| Compound | System | Theory | Remark | Result |
|---|---|---|---|---|
| α-cristobalite SiO2(101) with a single-silanol surface concentration of 4.9 × 10¹⁴ cm⁻² | reaction O-Ti(C5H5)(NMe2)2* + H2O → O-Ti(C5H5)(NMe2)(OH)* + HNMe2 (co-reactant's ligand exchange; following O-H* + TiCp(NMe2)3 → O-Ti(C5H5)(NMe2)2* + HNMe2; the grafted Ti is bonded to one O of the surface), A_cell = 1.63 nm² | HSE06-D3(BJ)//r2SCAN+rVV10 | - | position of the reacted slab's lowest empty electronic state relative to E_vac after release of any product gas -1.91 eV |
| Ge(110) with a single hydrogen atom chemisorbed on each first-layer germanium atom | etch step (*Ge)(*GeH)GeF2 + HF(g) + HF(g) → (*Ge)GeF3 + *GeH2 + HF(g) (HF breaking the Ge-Ge chain bond, with a second HF as the proton's relay; once the site has reacted with 1 HF), A_cell = 1.36 nm² | r2SCAN+rVV10 | its k-points omit Γ, so the gap may be too wide | bottom of the slab's unoccupied states relative to vacuum at the end of the step, with any evolved gas removed -3.71 eV |